Formula & System & Method & Remark & Result \\
\hline
low-density amorphous InGaZnO$_4$ (5.53 g/cm³) & O atom (neighbours Zn at 1.96 Å (which has 4 O), In at 2.08 Å (4 O), In at 2.13 Å (5 O), In at 2.46 Å (5 O); 2.51 Å from the defect) at an O vacancy (charge +2; the missing O was bonded to 1 In, 1 Ga and 1 Zn; nearest metals Ga at 2.0 Å, Zn at 2.1 Å, In at 2.3 Å, Ga at 2.6 Å and Ga at 3.3 Å), 1 eV broadening, energy scale calibrated to ZnO's measured peak & LAK with a full core hole on r²SCAN geometries & such values missed their lab check; a learned potential made the glass; includes a lasting rearrangement of the glass & O K-edge XANES onset energy at σ = 0.25 Mb 531.18 eV; centre of gravity of the oxygen K-edge X-ray absorption spectrum over 528–548 eV 538.01 eV; energy of the 1st of 3 peaks in the oxygen K-edge X-ray absorption spectrum 535.2 eV; energy position of oxygen K-edge XANES peak 2 of 3 537.6 eV; O K-edge absorption peak energy (3rd of 3 peaks) 541.8 eV \\
amorphous In-Ga-Zn-O (In:Ga:Zn = 1:3:6) & O atom (neighbours Ga at 1.90 Å (which has 5 O), Zn at 1.91 Å (4 O), Zn at 2.01 Å (5 O), Zn at 2.22 Å (4 O)), defect-free, quenched sample 4, 1 eV broadening, energy scale calibrated to ZnO's measured peak & r²SCAN with a full core hole & such values missed their lab check; a learned potential made the glass & O K-edge XANES onset energy at σ = 0.25 Mb 532.19 eV; centre of gravity of the oxygen K-edge X-ray absorption spectrum over 528–548 eV 538.77 eV; energy of the 1st of 3 peaks in the oxygen K-edge X-ray absorption spectrum 534.3 eV; energy position of oxygen K-edge XANES peak 2 of 3 538.6 eV; O K-edge absorption peak energy (3rd of 3 peaks) 541.3 eV \\
amorphous In-Ga-Zn-O (In:Ga:Zn = 4:2:3) & O atom (neighbours Zn at 1.86 Å (which has 4 O), Zn at 1.94 Å (4 O), In at 2.06 Å (4 O)), defect-free, quenched sample 3, 1 eV broadening, energy scale calibrated to ZnO's measured peak & LAK with a full core hole on r²SCAN geometries & such values missed their lab check; a learned potential made the glass & O K-edge XANES onset energy at σ = 0.25 Mb 531.50 eV; centre of gravity of the oxygen K-edge X-ray absorption spectrum over 528–548 eV 538.42 eV; energy of the 1st of 3 peaks in the oxygen K-edge X-ray absorption spectrum 534.4 eV; energy position of oxygen K-edge XANES peak 2 of 3 536.4 eV; O K-edge absorption peak energy (3rd of 3 peaks) 545.0 eV \\
Ga$_2$O$_3$ in the amorphous state & O atom (neighbours Ga at 1.88 Å (which has 5 O), Ga at 1.89 Å (5 O), Ga at 1.91 Å (5 O)), defect-free, quenched sample 4, 1 eV broadening, energy scale calibrated to ZnO's measured peak & r²SCAN with a full core hole & such values missed their lab check; a learned potential made the glass & O K-edge XANES onset energy at σ = 0.25 Mb 533.18 eV; centre of gravity of the oxygen K-edge X-ray absorption spectrum over 528–548 eV 538.76 eV; energy of the 1st of 2 peaks in the oxygen K-edge X-ray absorption spectrum 534.7 eV; energy position of oxygen K-edge XANES peak 2 of 2 538.5 eV \\
amorphous In-Ga-Zn-O (In:Ga:Zn = 5:1:6) & O atom (neighbours Zn at 1.91 Å (which has 4 O), Zn at 1.95 Å (4 O), Zn at 1.96 Å (5 O), Zn at 2.34 Å (5 O)), defect-free, quenched sample 1, 1 eV broadening, energy scale calibrated to ZnO's measured peak & r²SCAN with a full core hole & such values missed their lab check; a learned potential made the glass & O K-edge XANES onset energy at σ = 0.25 Mb 531.69 eV; centre of gravity of the oxygen K-edge X-ray absorption spectrum over 528–548 eV 538.59 eV; energy of the 1st of 2 peaks in the oxygen K-edge X-ray absorption spectrum 534.4 eV; energy position of oxygen K-edge XANES peak 2 of 2 544.0 eV \\
amorphous In-Ga-Zn-O (In:Ga:Zn = 4:1:1) & O atom (neighbours Ga at 2.05 Å (which has 5 O), In at 2.11 Å (5 O), In at 2.24 Å (6 O), In at 2.29 Å (6 O)), defect-free, quenched sample 1, 1 eV broadening, energy scale calibrated to ZnO's measured peak & LAK with a full core hole on r²SCAN geometries & such values missed their lab check; a learned potential made the glass & O K-edge XANES onset energy at σ = 0.25 Mb 531.77 eV; centre of gravity of the oxygen K-edge X-ray absorption spectrum over 528–548 eV 538.27 eV; energy of the 1st of 2 peaks in the oxygen K-edge X-ray absorption spectrum 533.3 eV; energy position of oxygen K-edge XANES peak 2 of 2 538.2 eV \\
amorphous In-Ga-Zn-O (In:Ga:Zn = 1:1:2) & O atom (neighbours Ga at 1.84 Å (which has 5 O), Zn at 1.96 Å (4 O), In at 2.09 Å (6 O)), defect-free, quenched sample 1, 1 eV broadening, energy scale calibrated to ZnO's measured peak & r²SCAN with half a core hole & such values missed their lab check; a learned potential made the glass & O K-edge XANES onset energy at σ = 0.25 Mb 532.47 eV; centre of gravity of the oxygen K-edge X-ray absorption spectrum over 528–548 eV 538.55 eV; energy of the 1st of 2 peaks in the oxygen K-edge X-ray absorption spectrum 534.7 eV; energy position of oxygen K-edge XANES peak 2 of 2 538.0 eV \\
amorphous In-Ga-Zn-O (In:Ga:Zn = 1:2:1) & O atom (neighbours Zn at 1.92 Å (which has 4 O), Ga at 1.95 Å (5 O), In at 2.19 Å (5 O), In at 2.22 Å (6 O)), defect-free, quenched sample 3, 1 eV broadening, energy scale calibrated to ZnO's measured peak & r²SCAN with a full core hole & such values missed their lab check; a learned potential made the glass & O K-edge XANES onset energy at σ = 0.25 Mb 531.93 eV; centre of gravity of the oxygen K-edge X-ray absorption spectrum over 528–548 eV 539.06 eV; energy of the 1st of 2 peaks in the oxygen K-edge X-ray absorption spectrum 533.9 eV; energy position of oxygen K-edge XANES peak 2 of 2 541.0 eV \\